Relaxed structures from a DFT study of atomic I adsorbed on Si-terminated MnP-type RhSi(011) (axes b < a < c) precovered with 10.1 F per nm²

They can include metastable forms and reference structures, such as a clean host or a free molecule. Learned potentials proposed many of the starting structures, and made any amorphous part.

A slab (F16IRh48Si48), relaxed in rev-vdW-DF2 with the first 48 atoms held:
113
Lattice="13.2151 0 0 -5.5688 11.9845 0 0 0 22.5" pbc="T T F"
Si 12.645 1.027 6
Si 5.431 1.414 6
Si 7.949 4.023 6
Si 0.735 4.41 6
Si 3.253 7.019 6
Si 9.255 7.406 6
Si -1.443 10.016 6
Si 4.559 10.403 6
Rh 10.353 0.718 6.726
Rh 1.421 2.201 6.726
Rh 5.657 3.714 6.726
Rh 9.94 5.197 6.726
Rh 0.961 6.71 6.726
Rh 5.244 8.194 6.726
Rh -3.735 9.707 6.726
Rh 0.548 11.19 6.726
Rh 3.475 0.243 6.992
Rh 7.711 1.756 6.992
Rh -1.221 3.239 6.992
Rh 3.015 4.752 6.992
Rh 7.298 6.235 6.992
Rh -1.681 7.748 6.992
Rh 2.602 9.231 6.992
Rh 6.838 10.744 6.992
Si 3.701 2.543 7.718
Si 9.702 2.93 7.718
Si -0.995 5.539 7.718
Si 5.006 5.926 7.718
Si 7.524 8.535 7.718
Si 0.31 8.922 7.718
Si 2.828 11.531 7.718
Si -4.386 11.918 7.718
Si 0.161 2.173 8.795
Si 6.162 2.559 8.795
Si 8.68 5.169 8.795
Si 1.466 5.556 8.795
Si 3.984 8.165 8.795
Si -3.23 8.552 8.795
Si -0.712 11.161 8.795
Si 5.289 11.548 8.795
Rh 6.848 0.35 9.521
Rh 11.084 1.863 9.521
Rh 2.152 3.346 9.521
Rh 6.388 4.859 9.521
Rh -2.544 6.343 9.521
Rh 1.692 7.856 9.521
Rh 5.975 9.339 9.521
Rh -3.004 10.852 9.521
Rh 4.222 1.364 9.721
Rh 8.446 2.919 9.717
Rh -0.479 4.365 9.692
Rh 3.745 5.923 9.717
Rh 3.344 10.356 9.748
Rh 7.558 11.902 9.716
Rh 8.032 7.38 9.799
Rh -0.94 8.954 9.763
Si 4.421 3.703 10.435
Si -0.305 6.717 10.381
Si 9.15 0.699 10.461
Si 1.932 1.064 10.492
Si 10.44 4.1 10.53
Si 8.256 9.718 10.481
Si 1.079 10.101 10.524
Si 5.716 7.123 10.58
Si 0.95 3.325 11.65
Si 7.013 3.744 11.627
Si -2.505 9.673 11.638
Si 5.67 0.352 11.658
Si 11.671 0.764 11.687
Si 9.37 6.41 11.651
Si 2.453 6.811 11.712
Si 4.693 9.405 11.675
Rh 7.664 1.564 12.147
Rh -1.72 7.445 12.133
Rh 6.702 10.47 12.108
Rh 3.371 0.069 12.211
Rh -1.415 3.14 12.184
Rh 3.003 4.483 12.153
Rh 0.428 5.601 12.251
Rh 6.998 5.962 12.348
Rh 2.361 9.079 12.297
Rh 0.763 1.153 12.447
Rh 5.01 2.595 12.361
Rh 8.814 8.592 12.393
Rh -0.322 10.045 12.426
Rh 4.141 11.748 12.446
Rh 9.165 4.162 12.482
Rh 4.602 7.272 12.582
Si 9.943 1.994 13.316
Si 2.76 2.253 13.254
Si 0.469 7.847 13.261
Si 5.354 4.649 13.625
Si -1.047 4.686 13.892
Si 7.31 10.729 14.331
F 4.246 5.545 14.456
Si 2.844 9.501 14.548
F -2.096 5.705 14.562
Si 7.724 6.239 14.551
F -4.422 10.128 14.61
I -1.281 11.223 14.626
F 8.8 7.454 14.653
F 3.841 10.786 14.677
F 13.053 0.298 14.785
F 10.008 1.959 14.924
F 2.683 2.432 14.852
F 6.02 3.887 14.893
F 0.473 7.61 14.858
F -0.183 4.178 15.135
F 8.528 4.975 15.132
F 3.615 8.311 15.284
F 1.666 9.953 15.526
F 6.409 10.057 15.458
F 6.643 6.642 15.649

A slab (F16IRh48Si48), relaxed in rev-vdW-DF2 with the first 48 atoms held:
113
Lattice="13.2151 0 0 -5.5688 11.9845 0 0 0 22.5" pbc="T T F"
Si 12.645 1.027 6
Si 5.431 1.414 6
Si 7.949 4.023 6
Si 0.735 4.41 6
Si 3.253 7.019 6
Si 9.255 7.406 6
Si -1.443 10.016 6
Si 4.559 10.403 6
Rh 10.353 0.718 6.726
Rh 1.421 2.201 6.726
Rh 5.657 3.714 6.726
Rh 9.94 5.197 6.726
Rh 0.961 6.71 6.726
Rh 5.244 8.194 6.726
Rh -3.735 9.707 6.726
Rh 0.548 11.19 6.726
Rh 3.475 0.243 6.992
Rh 7.711 1.756 6.992
Rh -1.221 3.239 6.992
Rh 3.015 4.752 6.992
Rh 7.298 6.235 6.992
Rh -1.681 7.748 6.992
Rh 2.602 9.231 6.992
Rh 6.838 10.744 6.992
Si 3.701 2.543 7.718
Si 9.702 2.93 7.718
Si -0.995 5.539 7.718
Si 5.006 5.926 7.718
Si 7.524 8.535 7.718
Si 0.31 8.922 7.718
Si 2.828 11.531 7.718
Si -4.386 11.918 7.718
Si 0.161 2.173 8.795
Si 6.162 2.559 8.795
Si 8.68 5.169 8.795
Si 1.466 5.556 8.795
Si 3.984 8.165 8.795
Si -3.23 8.552 8.795
Si -0.712 11.161 8.795
Si 5.289 11.548 8.795
Rh 6.848 0.35 9.521
Rh 11.084 1.863 9.521
Rh 2.152 3.346 9.521
Rh 6.388 4.859 9.521
Rh -2.544 6.343 9.521
Rh 1.692 7.856 9.521
Rh 5.975 9.339 9.521
Rh -3.004 10.852 9.521
Rh 4.229 1.38 9.729
Rh -0.475 4.363 9.704
Rh 3.348 10.36 9.742
Rh 7.548 11.889 9.735
Rh 8.449 2.936 9.777
Rh 3.763 5.934 9.758
Rh 8.058 7.403 9.815
Rh -0.951 8.915 9.755
Si -0.295 6.698 10.442
Si 9.142 0.699 10.498
Si 1.937 1.072 10.478
Si 4.422 3.702 10.475
Si 10.484 4.089 10.466
Si 5.739 7.113 10.534
Si 8.234 9.72 10.488
Si 1.069 10.101 10.514
Si 11.648 0.701 11.591
Si 0.894 3.374 11.602
Si 6.95 3.689 11.638
Si 9.342 6.337 11.628
Si -2.433 9.751 11.619
Si 5.574 0.431 11.704
Si 2.26 6.736 11.652
Si 4.695 9.416 11.679
Rh 7.042 5.988 12.137
Rh 3.24 0.056 12.172
Rh 7.585 1.449 12.166
Rh 11.775 3.07 12.192
Rh 2.935 4.475 12.174
Rh -1.798 7.482 12.232
Rh 9.19 4.134 12.34
Rh 2.334 9.078 12.251
Rh 6.807 10.475 12.286
Rh 0.686 1.143 12.424
Rh 0.261 5.561 12.355
Rh -0.247 10.106 12.406
Rh 5.002 2.729 12.458
Rh 4.422 7.052 12.46
Rh 8.893 8.619 12.46
Rh 4.178 11.729 12.482
Si 0.462 7.814 13.202
Si -4.233 10.988 13.309
Si 2.367 2.503 13.605
Si 10.494 1.703 13.686
Si 4.805 4.827 13.712
Si -1.514 4.735 13.823
F 6.359 5.292 14.201
F 9.095 2.304 14.328
F 5.477 8.035 14.301
F 10.176 4.912 14.425
Si 6.289 9.486 14.353
Si 2.108 9.999 14.404
F 3.543 1.734 14.47
F 2.777 11.488 14.507
I -2.802 8.092 14.651
F 1.51 3.103 14.83
F 0.546 7.654 14.81
F 0.615 10.371 14.928
F -4.045 11.115 14.904
F 11.307 1.305 15.01
F -0.71 4.781 15.203
F 4.187 4.775 15.194
F 5.28 10.413 15.181
F 7.407 9.088 15.426
F 2.783 9.173 15.581

A slab (F16IRh48Si48), relaxed in rev-vdW-DF2 with the first 48 atoms held:
113
Lattice="13.2151 0 0 -5.5688 11.9845 0 0 0 22.5" pbc="T T F"
Si 12.645 1.027 6
Si 5.431 1.414 6
Si 7.949 4.023 6
Si 0.735 4.41 6
Si 3.253 7.019 6
Si 9.255 7.406 6
Si -1.443 10.016 6
Si 4.559 10.403 6
Rh 10.353 0.718 6.726
Rh 1.421 2.201 6.726
Rh 5.657 3.714 6.726
Rh 9.94 5.197 6.726
Rh 0.961 6.71 6.726
Rh 5.244 8.194 6.726
Rh -3.735 9.707 6.726
Rh 0.548 11.19 6.726
Rh 3.475 0.243 6.992
Rh 7.711 1.756 6.992
Rh -1.221 3.239 6.992
Rh 3.015 4.752 6.992
Rh 7.298 6.235 6.992
Rh -1.681 7.748 6.992
Rh 2.602 9.231 6.992
Rh 6.838 10.744 6.992
Si 3.701 2.543 7.718
Si 9.702 2.93 7.718
Si -0.995 5.539 7.718
Si 5.006 5.926 7.718
Si 7.524 8.535 7.718
Si 0.31 8.922 7.718
Si 2.828 11.531 7.718
Si -4.386 11.918 7.718
Si 0.161 2.173 8.795
Si 6.162 2.559 8.795
Si 8.68 5.169 8.795
Si 1.466 5.556 8.795
Si 3.984 8.165 8.795
Si -3.23 8.552 8.795
Si -0.712 11.161 8.795
Si 5.289 11.548 8.795
Rh 6.848 0.35 9.521
Rh 11.084 1.863 9.521
Rh 2.152 3.346 9.521
Rh 6.388 4.859 9.521
Rh -2.544 6.343 9.521
Rh 1.692 7.856 9.521
Rh 5.975 9.339 9.521
Rh -3.004 10.852 9.521
Rh -0.48 4.363 9.641
Rh 4.226 1.364 9.717
Rh 8.431 2.912 9.71
Rh -0.939 8.902 9.698
Rh 7.568 11.905 9.749
Rh 3.742 5.913 9.777
Rh 8.048 7.414 9.847
Rh 3.339 10.354 9.765
Si 4.396 3.708 10.438
Si 10.463 4.077 10.445
Si -0.263 6.661 10.395
Si 9.141 0.693 10.456
Si 1.927 1.154 10.496
Si 8.252 9.729 10.534
Si 1.052 10.087 10.532
Si 5.744 7.126 10.554
Si -2.438 9.642 11.459
Si 6.984 3.759 11.609
Si 5.675 0.303 11.702
Si 11.659 0.715 11.697
Si 9.388 6.462 11.692
Si 2.352 6.621 11.704
Si 4.662 9.362 11.708
Rh 3.334 0.025 12.133
Rh 7.652 1.584 12.121
Rh 2.692 4.199 12.135
Rh -1.675 7.449 12.145
Rh 11.776 3.046 12.195
Rh 6.659 10.46 12.169
Rh 4.991 2.574 12.328
Rh 7.011 5.974 12.339
Rh 2.289 8.959 12.258
Rh 0.734 1.137 12.435
Rh 9.239 4.161 12.41
Rh 0.306 5.548 12.354
Rh 4.11 11.722 12.442
Rh 4.525 7.183 12.482
Rh 8.953 8.7 12.493
Rh -0.306 10.005 12.479
Si 0.677 3.346 13.227
Si -1.96 5.249 13.242
Si 2.879 2.026 13.341
Si 9.842 1.982 13.3
Si 0.448 7.769 13.283
Si 5.402 4.565 13.584
I -2.46 10.252 14.233
F 4.154 5.405 14.259
Si 2.508 9.606 14.495
Si 6.643 10.659 14.506
Si 7.533 6.373 14.583
F 8.442 7.728 14.702
F 3.507 10.883 14.657
F 0.632 3.558 14.829
F -2.004 5.406 14.837
F 3.029 1.985 14.944
F 9.802 2.106 14.895
F 6.057 3.926 14.915
F 0.454 7.55 14.88
F 11.584 0.045 15.059
F 5.847 9.456 15.201
F 1.191 10.196 15.202
F 8.461 5.26 15.251
F 8.063 10.646 15.267
F 3.105 8.494 15.462
F 6.346 6.661 15.603

A slab (F16IRh48Si48), relaxed in rev-vdW-DF2 with the first 48 atoms held:
113
Lattice="13.2151 0 0 -5.5688 11.9845 0 0 0 22.5" pbc="T T F"
Si 12.645 1.027 6
Si 5.431 1.414 6
Si 7.949 4.023 6
Si 0.735 4.41 6
Si 3.253 7.019 6
Si 9.255 7.406 6
Si -1.443 10.016 6
Si 4.559 10.403 6
Rh 10.353 0.718 6.726
Rh 1.421 2.201 6.726
Rh 5.657 3.714 6.726
Rh 9.94 5.197 6.726
Rh 0.961 6.71 6.726
Rh 5.244 8.194 6.726
Rh -3.735 9.707 6.726
Rh 0.548 11.19 6.726
Rh 3.475 0.243 6.992
Rh 7.711 1.756 6.992
Rh -1.221 3.239 6.992
Rh 3.015 4.752 6.992
Rh 7.298 6.235 6.992
Rh -1.681 7.748 6.992
Rh 2.602 9.231 6.992
Rh 6.838 10.744 6.992
Si 3.701 2.543 7.718
Si 9.702 2.93 7.718
Si -0.995 5.539 7.718
Si 5.006 5.926 7.718
Si 7.524 8.535 7.718
Si 0.31 8.922 7.718
Si 2.828 11.531 7.718
Si -4.386 11.918 7.718
Si 0.161 2.173 8.795
Si 6.162 2.559 8.795
Si 8.68 5.169 8.795
Si 1.466 5.556 8.795
Si 3.984 8.165 8.795
Si -3.23 8.552 8.795
Si -0.712 11.161 8.795
Si 5.289 11.548 8.795
Rh 6.848 0.35 9.521
Rh 11.084 1.863 9.521
Rh 2.152 3.346 9.521
Rh 6.388 4.859 9.521
Rh -2.544 6.343 9.521
Rh 1.692 7.856 9.521
Rh 5.975 9.339 9.521
Rh -3.004 10.852 9.521
Rh 4.222 1.385 9.731
Rh -0.484 4.37 9.745
Rh 8.054 7.382 9.715
Rh -0.959 8.888 9.738
Rh 8.451 2.93 9.765
Rh 3.725 5.891 9.753
Rh 3.371 10.407 9.79
Rh 7.588 11.913 9.815
Si 5.745 7.073 10.447
Si 9.131 0.721 10.495
Si 1.965 1.105 10.501
Si 4.429 3.704 10.545
Si 10.455 4.108 10.503
Si -0.254 6.685 10.502
Si 1.06 10.077 10.511
Si 8.256 9.679 10.564
Si 11.694 0.779 11.592
Si 0.843 3.406 11.635
Si 6.916 3.694 11.582
Si 9.441 6.399 11.646
Si -2.396 9.719 11.564
Si 5.505 0.531 11.651
Si 2.287 6.707 11.697
Si 4.695 9.369 11.66
Rh 11.767 3.052 12.146
Rh 7.117 6.106 12.146
Rh 7.653 1.434 12.211
Rh 2.839 4.407 12.205
Rh 2.364 9.009 12.187
Rh -2.328 11.958 12.173
Rh -1.73 7.5 12.268
Rh 6.687 10.395 12.293
Rh 0.69 1.146 12.399
Rh 9.084 4.065 12.383
Rh 4.59 7.166 12.416
Rh 0.335 5.726 12.485
Rh 8.894 8.625 12.537
Rh -0.152 10.171 12.476
Rh 5.041 2.827 12.582
Rh 4.258 11.761 12.556
Si 0.472 7.992 13.344
Si 6.632 8.129 13.351
Si 5.858 4.828 13.742
Si 1.303 11.652 13.718
Si 9.39 1.899 13.78
Si -3.309 10.502 13.831
F 10.914 2.507 14.196
F 1.421 2.157 14.339
Si 2.559 3.385 14.288
F 9.861 5.209 14.311
Si -2.094 6.29 14.263
F 2.442 10.81 14.531
F -0.909 5.26 14.706
F 4.726 5.564 14.659
I 5.836 11.262 14.673
F -2.175 9.904 14.815
F 6.014 0.296 14.923
F 3.827 2.528 14.856
F 6.841 4.255 14.884
F 0.646 7.927 14.943
F -4.282 11.219 14.898
F 6.579 8.088 14.962
F 8.831 1.822 15.28
F 2.092 4.295 15.508
F -2.393 7.16 15.561
